Calculated properties

When P<sub>Zn</sub> in rhombohedral IGZO in R3m (ordered model, q = +3, n<sub>def</sub> = 1×10²⁰ cm⁻³, without phonon-carrier scattering) is calculated with HSE06 (partly with r2SCAN force constants) + T-matrix and Boltzmann transport (remark: the same calculation in r2SCAN missed its lab check on dopants that give free carriers; the defect's scattering is probably a little low; the real, disordered material conducts heat much less well), the mean defect-induced phonon scattering rate at 0.5 THz is 0.12 ns⁻¹, the mean defect-induced phonon scattering rate at 1 THz is 2.4 ns⁻¹ and the mean defect-induced phonon scattering rate at 1.5 THz is 17 ns⁻¹.
We ran rev-vdW-DF2 on N(CH<sub>3</sub>)<sub>2</sub>* on Al-terminated NiAl(100) and found that its shortest N–Al bond length between adsorbate and surface is 2.06 Å, its r(C–H) within the adsorbate is 1.10 Å and its r(C–N) within the adsorbate is 1.48 Å.
When the Mn_Ru-O_i pair in hexagonal elemental ruthenium in P6<sub>3</sub>/mmc (supercell with 96 lattice sites) is calculated with PBEsol on rescaled r2SCAN geometries (remark: not checked against measurements; the functionals find different magnetic states), the maximum binding energy among the configurations examined (attraction positive) is 1.081 eV.
When Bi<sub>Nb</sub> in trigonal lithium metaniobate is calculated with G0W0 from r2SCAN + r2SCAN relaxation energies (remark: spin-orbit coupling matters here, and is left out; the host's gap is unsure; not converged with the cell's size; not checked against measurements), the (0/-2) transition level above the valence band is 2.84 eV.
We ran r2SCAN on Sc on V's site in VN in P-6m2 (rich limits set by the pure elements or spontaneous vacancies, ignoring other compounds) (remark: not checked against measurements) and found that its heat of solution of bulk scandium at the V-rich limit is 1.14 eV and its heat of solution of bulk scandium at the N-rich limit is -1.56 eV.
When I loss from SiH<sub>2</sub>I<sub>2</sub>* to give SiH<sub>2</sub>I* and I* on the Si-terminated (111) facet of CoSi<sub>2</sub> already carrying 5.4 Co adatoms per nm² (1.12 nm² of surface per periodic cell) is calculated with optB88-vdW//rev-vdW-DF2 (remark: the same calculation in rev-vdW-DF2 missed its lab check on clean surfaces' barriers; an adsorbed state may be short-lived; it may split as it lands; the saddle has no imaginary mode on a rigid slab; the barrier may be too low, as DFT didn't follow the whole path; an earlier saddle may be higher), the activation energy from the adsorbed reactant is 0.06 eV.
When the product adduct in the gas-phase ligand-exchange reaction of Ga(C<sub>2</sub>H<sub>5</sub>)<sub>3</sub> with Ga(CH<sub>3</sub>)<sub>3</sub> to give Ga(C<sub>2</sub>H<sub>5</sub>)<sub>2</sub>(CH<sub>3</sub>) and Ga(C<sub>2</sub>H<sub>5</sub>)(CH<sub>3</sub>)<sub>2</sub> (singlet state) is calculated with r2SCAN-D4//ωB97X-D3(BJ) (remark: not checked against measurements), the relative enthalpy ΔH at 298 K (isolated reactants taken as zero) is -45.1 kJ/mol.
We ran G0W0@ωB97X-D3(BJ)//ωB97X-D3(BJ) on gaseous Cu(hfac)2 (name: bis(hexafluoroacetylacetonato)copper) (remark: not checked against measurements) and found that its IE of occupied level 13, numbered from the top with degenerate levels merged is 14.0 eV, its IE of occupied level 14, numbered from the top with degenerate levels merged is 14.3 eV, its IE of occupied level 15, numbered from the top with degenerate levels merged is 14.4 eV, its IE of occupied level 16, numbered from the top with degenerate levels merged is 14.8 eV, its IE of occupied level 17, numbered from the top with degenerate levels merged is 15.0 eV and its IE of occupied level 18, numbered from the top with degenerate levels merged is 15.0 eV.